Computed values

With r²SCAN, we obtain for Hg2Al (P63mc) a formation energy of 0.16 eV per atom. With SCAN, we obtain for tetragonal BeZnS2 (P-4m2) a formation energy of -1.08 eV per atom. With GGA-PBEsol, we obtain for trigonal CoCu2In2 (P3m1) (remark: doubtful) a net spin moment of 0.09 μB/atom. With HSE06+D3(BJ), we obtain for monoclinic SO3 (P2_1/c) (+1% biaxial strain in the (010) plane) a calculated E_gap of 7.78 eV. Calculations on Pt2GeSi (Cm) (on the lattice of Sn2GeSi) with rSCAN yield a calculated E_gap of 0.00 eV. Calculations on monoclinic VPtGe (P2_1/m) with r2SCAN+SOC (remark: doubtful: it includes the strain energy of another functional's geometry) yield a formation energy of -0.42 eV per atom. With DFT-LDA, we obtain for monoclinic MgCd2PbSSe3 (Pm) (remark: without LO-TO splitting) a highest-frequency Γ mode without LO–TO splitting of 372 cm-1. Calculations on β-MoB (Cmcm) (+1% biaxial strain in the (010) plane, other dimensions held) with r²SCAN yield a N(E) within ~0.2 eV of E_F of 0.430 states/eV per atom, an average electron speed at the Fermi level of 5.972 10⁵ m/s, a strain energy of 4.765 meV/atom and an avg. in-plane stress (+ = tension) of 7.142 GPa. With HISS, we obtain for rhombohedral AlGeS2 (R-3m) (on the lattice of AlSnS2) an average electron speed at the Fermi level of 7.804 10⁵ m/s. With GGA-PBEsol, we obtain for rhombohedral Zr3N (R-3c) an intrinsic resistivity at 300 K of 54.6 micro-ohm cm. With DD-RSH-CAM, we obtain for tetragonal Be2STe (I-42d) (+2.4% biaxial strain in the (001) plane) a calculated minimum direct energy gap of 3.071 eV. With r²SCAN, we obtain for delafossite RhPdO2 (-3% uniaxial strain along [11-20], other dimensions held) a min. optical phonon freq. at Γ (imag. as negative) of 143.2 cm-1. With r²SCAN, we obtain for vacancy-ordered double perovskite Cs2HfCl6 a min. optical phonon freq. at Γ (imag. as negative) of 48.76 cm-1. With r2SCAN+D3(BJ), we obtain for triclinic SbAs3O4F4 (P1) a static dielectric constant κ of 5.6. With mBEEF, we obtain for monoclinic GeCu2O4 (C2/c) a net spin moment of 0.00 μB/atom. With HISS, we obtain for tetragonal Na4OBrI (I4mm) a calculated E_gap of 4.25 eV. Calculations on Pb2Sn2Te2SSe (Cm) with HSE (remark: doubtful) yield a direction-averaged hole mass m_h (harmonic mean) of 0.131 m_0. With HSE, we obtain for rhombohedral K2TlAsCl6 (R3) (-0.8% biaxial strain in the (11-20) plane) a c-axis lattice parameter of 19.35 Å, a crystallographic density D_x of 2.956 g/cm3, a ⟨d_NN⟩ of 2.690 Å, a shortest As nearest-neighbour distance of 2.496 Å and a largest As–ligand distance in the first coordination shell of 2.522 Å. With GGA-PBEsol, we obtain for tetragonal LaTi2NiPd (I4mm) an elastic modulus C33 of 129.0 GPa, an elastic modulus C44 of 28.75 GPa, a Hill-averaged Poisson ratio of 0.358, a polycrystalline longitudinal elastic wave velocity v_l of 4.655 km s⁻¹, a v_t (polycrystal) of 2.190 km s⁻¹ and an elastic-constant Debye temperature T_D of 275.7 K. With RPA@r2SCAN, we obtain for orthorhombic Ag2POF5 (Imm2) (remark: doubtful: it includes the strain energy of another functional's geometry) a formation energy of -1.82 eV per atom. With HSE, we obtain for hexagonal Ti6Si2P (P-62m) (on the lattice of Ti6Ga2P) a N(E) within ~0.2 eV of E_F of 0.300 states/eV per atom. With GGA-PBEsol, we obtain for monoclinic Cd2Sn3O8 (C2/m) a CBM effective mass of 0.21 m_0. Calculations on tetragonal BaBe2P2 (I4/mmm) with r²SCAN yield a calculated minimum direct energy gap of 0.593 eV. With r2SCAN+SOC, we obtain for tetragonal NbZn3Pt4 (I4/mmm) a formation energy of -0.47 eV per atom.